Simulation summary

Q: What does LDA give for cubic Ba$_2$RuTaO$_6$ (space group Fm$\bar{3}$m, No. 225)?
A: The calculated energy band gap is 0.00 eV.

Q: What does r²SCAN give for CdHgZn3Se5 (space group Imm2)?
A: The CBM effective mass is 0.08 m₀.

Q: What does PBE give for tetragonal MgF$_2$ (space group P4$_2$/mnm, No. 136) (on the lattice of MnF2)?
A: The calculated energy band gap is 5.94 eV.

Q: What does LDA give for cubic Hf$_3$SnO$_8$ (space group P$\bar{4}$3m, No. 215) (remark: doubtful)?
A: The hole conductivity effective mass (directional harmonic mean) is 1.596 m₀.